| compound | symmetry | theory | remark | result |
|---|---|---|---|---|
| NdZrB2S | No. 156 | PBE | 4f moments left out | magnetic moment 0.00 μB per atom |
| CsAuHfSe2S | No. 63 | r2SCAN+rVV10 | - | density 7.40 g/cm³; energy above competing phases 85 meV/atom; cohesive energy 4.49 eV/atom |
| Ta2CoC | P63/mmc | r2SCAN | - | formation energy -0.30 eV per atom |
| Na2CrTe2 | No. 12 | r2SCAN+rVV10 | - | magnetic moment 0.00 μB per atom |
| LuMnAl | No. 91 | PBE | - | magnetic moment 0.00 μB per atom |
| double perovskite Ba2MnMoO6 | Fm-3m | r2SCAN | - | density 6.32 g/cm³; cohesive energy 5.68 eV/atom |
| Be3NbN3 | No. 187 | r2SCAN | - | formation energy -1.23 eV per atom |
| TiAuAl | P63/mmc | r2SCAN | - | magnetic moment 0.00 μB per atom |
| LiMn2F6 | P42nm | r2SCAN+U | - | volume 11.8 Å³ per atom |
| ZrAs2O7 | No. 148 | PBE | - | volume 18.1 Å³ per atom |
| cubic antiperovskite Sr3PbN | - | r2SCAN | - | shear modulus 27.3 GPa; Young's modulus 68 GPa |
| Fe3PdAs4 | P21/m | r2SCAN | - | density 8.01 g/cm³; energy above competing phases 52 meV/atom; cohesive energy 3.83 eV/atom; states at Fermi level 0.29 per eV per atom |